crystal & space group & case & theory & result \\
\hline
half-Heusler BiHfIr & #216 & p-type carriers & HSE06+SOC & Seebeck coefficient S at T = 600 K and doping concentration 1e+18 cm⁻³ -32 μV K⁻¹; Seebeck coefficient S at T = 600 K and doping concentration 1e+19 cm⁻³ 76 μV K⁻¹; Seebeck coefficient S at T = 600 K and doping concentration 1e+20 cm⁻³ 171 μV K⁻¹; Seebeck coefficient S at T = 600 K and doping concentration 1e+21 cm⁻³ 73 μV K⁻¹ \\
Cu$_2$Se$_2$SnTe$_2$Zn & #5 & mobile electrons & HSE06+SOC & Seebeck coefficient S at T = 600 K and doping concentration 1e+18 cm⁻³ -422 μV K⁻¹; Seebeck coefficient S at T = 600 K and doping concentration 1e+19 cm⁻³ -252 μV K⁻¹; Seebeck coefficient S at T = 600 K and doping concentration 1e+20 cm⁻³ -114 μV K⁻¹ \\
akimotoite (MgSiO3) & R-3 & electrons & r2SCAN+SOC & Seebeck coefficient S at T = 600 K and doping concentration 1e+18 cm⁻³ -467 μV K⁻¹; Seebeck coefficient S at T = 600 K and doping concentration 1e+19 cm⁻³ -273 μV K⁻¹; Seebeck coefficient S at T = 600 K and doping concentration 1e+20 cm⁻³ -106 μV K⁻¹ \\
Bi$_2$SSe$_2$ & #166 & p-type carriers & HSE06+SOC & Seebeck coefficient S at T = 600 K and doping concentration 1e+18 cm⁻³ 27 μV K⁻¹; Seebeck coefficient S at T = 600 K and doping concentration 1e+19 cm⁻³ 242 μV K⁻¹; Seebeck coefficient S at T = 600 K and doping concentration 1e+20 cm⁻³ 175 μV K⁻¹; Seebeck coefficient S at T = 600 K and doping concentration 1e+21 cm⁻³ 83 μV K⁻¹ \\
WZ aluminium arsenide & - & mobile electrons & r2SCAN+SOC & Seebeck coefficient S at T = 600 K and doping concentration 1e+18 cm⁻³ -679 μV K⁻¹; Seebeck coefficient S at T = 600 K and doping concentration 1e+19 cm⁻³ -481 μV K⁻¹; Seebeck coefficient S at T = 600 K and doping concentration 1e+20 cm⁻³ -285 μV K⁻¹; Seebeck coefficient S at T = 600 K and doping concentration 1e+21 cm⁻³ -110 μV K⁻¹ \\
Ca$_3$Ge$_5$O$_{14}$Zn & #150 & mobile electrons & r2SCAN+SOC & Seebeck coefficient S at T = 600 K and doping concentration 1e+18 cm⁻³ -464 μV K⁻¹; Seebeck coefficient S at T = 600 K and doping concentration 1e+19 cm⁻³ -270 μV K⁻¹; Seebeck coefficient S at T = 600 K and doping concentration 1e+20 cm⁻³ -104 μV K⁻¹ \\
Ba$_3$CaGe$_2$O$_6$ & #164 & mobile electrons & HSE06+SOC & Seebeck coefficient S at T = 600 K and doping concentration 1e+18 cm⁻³ -707 μV K⁻¹; Seebeck coefficient S at T = 600 K and doping concentration 1e+19 cm⁻³ -509 μV K⁻¹; Seebeck coefficient S at T = 600 K and doping concentration 1e+20 cm⁻³ -314 μV K⁻¹; Seebeck coefficient S at T = 600 K and doping concentration 1e+21 cm⁻³ -138 μV K⁻¹ \\
Ruddlesden-Popper Ba$_4$S$_{10}$Zr$_3$ & #139 & p-type carriers & HSE06+SOC & Seebeck coefficient S at T = 600 K and doping concentration 1e+18 cm⁻³ 729 μV K⁻¹; Seebeck coefficient S at T = 600 K and doping concentration 1e+19 cm⁻³ 531 μV K⁻¹; Seebeck coefficient S at T = 600 K and doping concentration 1e+20 cm⁻³ 334 μV K⁻¹; Seebeck coefficient S at T = 600 K and doping concentration 1e+21 cm⁻³ 141 μV K⁻¹ \\